KTeO2Br [P21/m] / HSE06 / calculated E_g^dir 3.83 eV / calculated E_g^SOC 3.39 eV / calculated minimum direct band gap with spin-orbit coupling 3.71 eV
pyrite-type GeN2 / GW (G0W0 from r2SCAN) / calculated E_g^dir 4.47 eV / quasiparticle renormalization factor Z at the VBM 0.80 / QP weight at the CBM 0.82 / calculated E_g^SOC 3.97 eV / calculated minimum direct band gap with spin-orbit coupling 4.47 eV
SrMgGe2O6 [C2/c] / HSE06 / calculated E_g^dir 5.19 eV / calculated E_g^SOC 5.02 eV
CaSn2GeTe4 [P2/m] / HSE06 / calculated E_g^dir 0.74 eV / calculated E_g^SOC 0.28 eV / calculated minimum direct band gap with spin-orbit coupling 0.51 eV
NaCaBeSi2O6F [P212121] / HSE06 / calculated E_g^dir 7.40 eV / calculated E_g^SOC 7.30 eV
Ag2TeSe3 [Cc] / HSE06 / calculated E_g^dir 0.20 eV / calculated E_g^SOC 0.06 eV / calculated minimum direct band gap with spin-orbit coupling 0.06 eV
BaAuSbTe3 [P21/m] / HSE06 / calculated E_g^dir 0.90 eV / calculated E_g^SOC 0.59 eV / calculated minimum direct band gap with spin-orbit coupling 0.71 eV
MgZn2Se3 [Cc] / HSE06 / calculated E_g^dir 2.79 eV / calculated E_g^SOC 2.65 eV / calculated minimum direct band gap with spin-orbit coupling 2.65 eV
Ga2TeSeS [Cc] / HSE06 / calculated E_g^dir 1.40 eV / calculated E_g^SOC 1.31 eV / calculated minimum direct band gap with spin-orbit coupling 1.36 eV
PbIF [P4/nmm] / HSE06 / calculated E_g^dir 2.63 eV / calculated E_g^SOC 2.23 eV / calculated minimum direct band gap with spin-orbit coupling 2.23 eV
Cs2Hg2UTe4 [P2/m] / HSE06 / calculated E_g^dir 1.59 eV
CsPbRhF6 [Imma] / HSE06 / calculated E_g^dir 2.93 eV / calculated E_g^SOC 2.93 eV / calculated minimum direct band gap with spin-orbit coupling 2.93 eV
CsRb2Ga9 [I-4m2] / HSE06 / calculated E_g^dir 0.71 eV / calculated E_g^SOC 0.47 eV
KC3O4N3 [C2/m] / GW (G0W0 from r2SCAN) / calculated E_g^dir 2.86 eV / quasiparticle renormalization factor Z at the VBM 0.74 / QP weight at the CBM 0.72
LiPuI4 [P2/m] / HSE06 / calculated E_g^dir 2.77 eV
RbNaTeF6 [P312] / r2SCAN / calculated E_g^dir 4.52 eV / calculated E_g^SOC 4.27 eV
chalcopyrite AgInSe2 [I-42d] / HSE06 / calculated E_g^dir 0.93 eV / calculated E_g^SOC 0.89 eV [experiment: band gap 1.24 eV (chalcopyrite), band gap 1.2 eV]
C4H14Br4N2Sn [P21/c] / HSE06 / calculated E_g^dir 3.87 eV / calculated E_g^SOC 3.73 eV / calculated minimum direct band gap with spin-orbit coupling 3.84 eV
LaNiPuO6 [P-31c] / r2SCAN+U / calculated E_g^dir 1.73 eV / calculated E_g^SOC 1.37 eV
C3HI2NS [P21/c] / HSE06 / calculated E_g^dir 3.95 eV / calculated E_g^SOC 3.80 eV / calculated minimum direct band gap with spin-orbit coupling 3.92 eV
KNa3WO5 [C2/m] / HSE06 / calculated E_g^dir 5.39 eV / calculated E_g^SOC 5.30 eV / calculated minimum direct band gap with spin-orbit coupling 5.32 eV
NaLiRuF6 [C2/c] / HSE06 / calculated E_g^dir 2.55 eV
Mg(ClO4)2·2H2O [C2/m] / HSE06 / calculated E_g^dir 7.86 eV / calculated E_g^SOC 7.83 eV
Sr2Ca2As2O [I4/mmm] / GW (G0W0 from r2SCAN) / calculated E_g^dir 2.33 eV / quasiparticle renormalization factor Z at the VBM 0.77 / QP weight at the CBM 0.79 / calculated E_g^SOC 2.21 eV / calculated minimum direct band gap with spin-orbit coupling 2.24 eV
Nowotny–Juza LiCdAs / GW (G0W0 from r2SCAN) / calculated E_g^dir 0.68 eV / quasiparticle renormalization factor Z at the VBM 0.74 / QP weight at the CBM 0.76 / calculated E_g^SOC 0.59 eV / calculated minimum direct band gap with spin-orbit coupling 0.59 eV
C10H14MnO12 [C2/c] / r2SCAN+U+rVV10 / calculated E_g^dir 2.71 eV
Tb3O2(SeO3)2Cl [Pnma] / HSE06 (remark: 4f levels left out) / calculated E_g^dir 5.62 eV
lutetium pyrogermanate [P-1] / HSE06 / calculated E_g^dir 5.55 eV / calculated E_g^SOC 5.44 eV
C2H3KN8O2 [P-1] / r2SCAN+rVV10 / calculated E_g^dir 2.83 eV
Rb3Lu(AsO4)2 [P-3m1] / HSE06 / calculated E_g^dir 5.82 eV / calculated E_g^SOC 5.62 eV
C18H16N2O [P-1] / HSE06 / calculated E_g^dir 2.93 eV / calculated E_g^SOC 2.85 eV
C4H10N10O8P2Zn3 [C2/c] / HSE06 / calculated E_g^dir 5.53 eV / calculated E_g^SOC 5.53 eV